Calculated properties

| formula | space group | system | functional | remark | result |
|---|---|---|---|---|---|
| MgGe₂I₆ | #2 | neutral magnesium interstitial (Mgᵢ), supercell size: 36 atoms | HSE06 | - | calculated maximum gap around the Fermi energy 2.100 eV; calculated energy separation between the highest filled and lowest empty states 2.100 eV |
| Mg5Au4Ge | P4/mmm | neutral Mg vacancy (site 3 of 3), 40-atom cell, from the pure elements | PET-OMat-S (machine-learned potential) | - | formation energy 1.32 eV |
| PuOsB4 | Cmmm | (010) surface, 14.1 Å film | PBEsol | not the ground state | surface energy σ 2.95 J/m2 |
| GaO | - | (110) thin film, thickness ~9 Å, In replacing the outermost Ga atoms | r²SCAN | - | work function 4.86 eV |
| Bi₂SbTe | #166 | (112̄0) slab, film 11.5 angstroms in thickness | r²SCAN | doubtful | density of states N(E) averaged over approximately E_F ± 0.2 eV 0.226 states/eV per atom |
| YInSnBr₆ | #149 | - | LDA | - | CBM effective mass 1.01 mₑ |
| Ba₅Ca | #123 | (101) slab, film 13.7 angstroms in thickness | vdW-DF-cx | - | density of states N(E) averaged over approximately E_F ± 0.2 eV 0.970 states/eV per atom |
| Pb₃Sn₂S₅ | #71 | neutral lead vacancy (V_{Pb}) (site 2 of 2), 30-atom supercell, referenced to the pure elements | PBEsol | - | formation energy 1.47 eV |
| Zr3Nb2MoN6 | P-6m2 | - | HSE06 | - | elastic tensor component C33 586.8 GPa; elastic tensor component C44 148.9 GPa; isotropic Poisson ratio (VRH) 0.265 |
| La₂C₂O | #15 | (010) slab, film 4.3 angstroms in thickness | r²SCAN | - | surface energy σ 0.88 J/m2 |
| V₈W | #139 | substitutional chromium impurity at the vanadium site (Cr_{V}) (14-fold site), 1/24 substitution | PBEsol | - | substitutional energy -0.08 eV |
| ordered Sn₀.₁₂₅Ge₀.₂₅Si₀.₆₂₅ | #121 | neutral germanium vacancy (V_{Ge}), 32-atom supercell, referenced to the pure elements | HSE06 | doubtful: it includes the strain energy of another functional's geometry | formation energy 4.13 eV |